DFT results

formula  symmetry  system  theory  remark  substitution energy [eV]
La₈AsTe₄S₃  R-3m  Br atom occupying a S lattice site (Br_S), site fraction 1/6  r²SCAN  -  1.7
scandium indium gallium nitride ScIn₃GaN₅  Imm2  Ge atom occupying an In lattice site (Ge_In) (site 1 of 3), site fraction 1/15  vdW-DF2  doubtful: it includes the strain energy of another functional's geometry  -0.1
Ba2CuO3  Immm  Co substituting for Cu, 1 in 5  r²SCAN  -  -0.9
strontium platinum aluminum silicide Sr₂Pt₄AlSi₃  C222  Eu atom occupying a Sr lattice site (Eu_Sr), site fraction 1/6  GGA-PBEsol  -  -0.5
La3Ag4Sn2Ge2  C2/m  In substituting for Sn, 1 in 6  GGA-PBEsol  -  0.6
Sn2Si3C2Ge3  C2  Fe substituting for Sn, 1 in 6  BLYP  doubtful: it includes the strain energy of another functional's geometry  0.3
Ba4PtPd2  I-42d  Al substituting for Pt, 1 in 4  MACE-MPA-0 (machine-learned potential)  -  1.9
barium bismuth oxide BaBi₂O₆  P-31m  P atom occupying an O lattice site (P_O), site fraction 1/18  HSE  doubtful: it includes the strain energy of another functional's geometry  2.1
intermetallic Ti₃NbMn₄  Pmmm  Ta atom occupying a Ti lattice site (Ta_Ti) (14-fold site), site fraction 1/12  OFR2  doubtful: it includes the strain energy of another functional's geometry  -0.1
intermetallic Pd₂AuGa₂  P4/mbm  Cu atom occupying an Au lattice site (Cu_Au), site fraction 1/6  BEEF-vdW  doubtful: it includes the strain energy of another functional's geometry  0.3
indium gallium aluminum phosphide InGa₂Al₂P₅  I-4m2  Cd atom occupying a Ga lattice site (Cd_Ga), site fraction 1/6  PET-OMAD-S (machine-learned potential)  -  1.2
wurtzite MgTe  P6₃mc  Re atom occupying a Mg lattice site (Re_Mg), site fraction 1/24  DFT-LDA  doubtful: it includes the strain energy of another functional's geometry  6.6
In₂Si₂O₇  Fd-3m  Zn atom occupying an In lattice site (Zn_In), site fraction 1/8  HSE  doubtful: it includes the strain energy of another functional's geometry  2.2
La2Y2Zr3O12  R-3  Sc substituting for La, 1 in 4  r²SCAN+SOC  doubtful: it includes the strain energy of another functional's geometry  0.4
intermetallic Au₂Cu  I4/mmm  Hg atom occupying an Au lattice site (Hg_Au), site fraction 1/18  AM05  doubtful: it includes the strain energy of another functional's geometry  -0.4
Ti3Al  P63/mmc  As substituting for Ti, 1 in 18  r²SCAN  -  -0.7